First-principles data

SrGa2SnO6 (R-3, #148) by a calculation of effective masses (r2SCAN on HSE06's structure, without spin-orbit coupling) → hole mass in the lightest direction 2.88 mₑ, hole mass in the heaviest direction 24.48 mₑ, holes' distance to the next band at their edge 0.11 eV, electrons' least distance to the next band, among the states near their edge 3.31 eV, holes' least distance to the next band, among the states near their edge 0.00 eV
CuIn2Ge2P5 (C2, #5) by r2SCAN meta-GGA → hole mass in the lightest direction 0.14 mₑ, hole mass in the heaviest direction 1.76 mₑ, density-of-states mass of the holes 0.48 mₑ, holes' distance to the next band at their edge 0.22 eV, holes' least distance to the next band, among the states near their edge 0.14 eV, distance from the holes' edge to the other spin's 0.00 eV
NaBaBi (Pnma, #62) by a calculation of effective masses (r2SCAN on HSE06+D3's structure, without spin-orbit coupling) → hole mass in the lightest direction 0.27 mₑ, hole mass in the heaviest direction 0.79 mₑ, holes' distance to the next band at their edge 0.11 eV, electrons' least distance to the next band, among the states near their edge 0.35 eV, holes' least distance to the next band, among the states near their edge 0.04 eV, mean mass of the heavier carrier in r2SCAN 0.46 mₑ
KCuSnSe3 (P222_1, #17) by a calculation of effective masses (r2SCAN on HSE06's structure, without spin-orbit coupling) → hole mass in the lightest direction 1.35 mₑ, hole mass in the heaviest direction 5.27 mₑ, holes' distance to the next band at their edge 0.02 eV, electrons' least distance to the next band, among the states near their edge 0.90 eV, holes' least distance to the next band, among the states near their edge 0.00 eV, mean mass of the heavier carrier in r2SCAN 1.95 mₑ
CuAlAsI (Pmm2, #25) by a calculation of effective masses (r2SCAN on HSE06's structure, without spin-orbit coupling) → hole mass in the lightest direction 0.22 mₑ, hole mass in the heaviest direction 11 mₑ, holes' distance to the next band at their edge 0.20 eV, electrons' least distance to the next band, among the states near their edge 1.89 eV, holes' least distance to the next band, among the states near their edge 0.13 eV, mean mass of the heavier carrier in r2SCAN 0.59 mₑ
RbAcO2 (R-3m, #166) by a calculation of effective masses (r2SCAN on HSE06's structure, without spin-orbit coupling) → hole mass in the lightest direction 1.13 mₑ, hole mass in the heaviest direction 2.12 mₑ, holes' distance to the next band at their edge 0.15 eV, electrons' least distance to the next band, among the states near their edge 2.26 eV, holes' least distance to the next band, among the states near their edge 0.08 eV
zinc-blende CdS (F-43m) by a calculation of effective masses (r2SCAN on HSE06's structure, without spin-orbit coupling) → hole mass in the lightest direction 0.88 mₑ, hole mass in the heaviest direction 0.88 mₑ, holes' distance to the next band at their edge 0.00 eV, least vertical distance from the electrons' band to the next, near its edge, in r2SCAN 5.00 eV, holes' least distance to the next band, among the states near their edge 0.00 eV; vs lab value: CdS (P63mc): hole mass 0.8 m_e (300 K)
MgZnO2 (Pmc2_1, #26) by a calculation of effective masses (r2SCAN on HSE06's structure, without spin-orbit coupling) → hole mass in the lightest direction 1.29 mₑ, hole mass in the heaviest direction 18.84 mₑ, holes' distance to the next band at their edge 0.03 eV, electrons' least distance to the next band, among the states near their edge 3.95 eV, holes' least distance to the next band, among the states near their edge 0.01 eV
Ba3Mn2Cd4Sb6 (C2/m, #12) by r2SCAN+rVV10 → hole mass in the lightest direction 0.14 mₑ, hole mass in the heaviest direction 1.00 mₑ, density-of-states mass of the holes 0.39 mₑ, holes' distance to the next band at their edge 0.09 eV, holes' least distance to the next band, among the states near their edge 0.01 eV, distance from the holes' edge to the other spin's 0.00 eV
In2SeS (R3m, #160) by r2SCAN meta-GGA → hole mass in the lightest direction 0.13 mₑ, hole mass in the heaviest direction 1.85 mₑ, holes' distance to the next band at their edge 0.97 eV, electrons' least distance to the next band, among the states near their edge 1.84 eV, least vertical distance from the holes' band to the next, near its edge, in r2SCAN 0.87 eV
rubidium silver bismuth chloride (Fm-3m, #225) by a calculation of effective masses (r2SCAN on HSE06+D3's structure, without spin-orbit coupling) → hole mass in the lightest direction 0.45 mₑ, hole mass in the heaviest direction 0.45 mₑ, holes' distance to the next band at their edge 0.82 eV, electrons' least distance to the next band, among the states near their edge 1.83 eV, holes' least distance to the next band, among the states near their edge 0.72 eV
LaTeCl (Pnma, #62) by a calculation of effective masses (r2SCAN on HSE06+D3's structure, without spin-orbit coupling) → hole mass in the lightest direction 0.48 mₑ, hole mass in the heaviest direction 2.76 mₑ, holes' distance to the next band at their edge 0.23 eV, electrons' least distance to the next band, among the states near their edge 0.79 eV, holes' least distance to the next band, among the states near their edge 0.16 eV